First-principles data

Ba₂CdO₃ [Immm, No. 71] / DFT-HSE06 / computed band gap: 1.79 eV
AcGaThN₂ [P2₁/m, No. 11] / DFT-r2SCAN / bulk modulus: 96 GPa
ZnSb₂O₄ [Pnma, No. 62] / a learned potential, on slabs that it relaxed and DFT didn't / mean surface energy of the equilibrium shape, from slabs that a learned potential relaxed and DFT didn't: 0.43 J/m² / share of the equilibrium shape on its main form of face, from slabs that a learned potential relaxed and DFT didn't: 44 % / flatness of the equilibrium shape, from slabs that a learned potential relaxed and DFT didn't: 1.14 / elongation of the equilibrium shape, from slabs that a learned potential relaxed and DFT didn't: 2.16 / sphericity of the equilibrium shape, from slabs that a learned potential relaxed and DFT didn't: 0.84
TiTa(PO₄)₃ [R3̄, No. 148] / DFT-r2SCAN / magnetic moment: 0.00 μB/atom
Ti₂RuIr₂GeSi [Cc, No. 9] / DFT-r2SCAN / magnetic moment: 0.00 μB/atom
Cu₂Ge₂Te₃ [R3̄m, No. 166] / DFT-r2SCAN / density: 6.65 g/cm³ / energy above competing phases: 138 meV/atom / cohesive energy: 3.17 eV/atom
AgPt₂O₆ [P4₂/mnm, No. 136] / DFT-r2SCAN / density: 9.77 g/cm³ / energy above competing phases: 136 meV/atom / cohesive energy: 3.81 eV/atom / states at Fermi level: 0.69 per eV per atom
KLiCuPO₄ [P2₁, No. 4] / derived from HSE06, and from the study of self-trapping (r2SCAN, with the carrier's self-interaction removed), with any spin-orbit correction / computed band gap, with any spin-orbit shift, less the depth of the self-trapped hole's level: 2.25 eV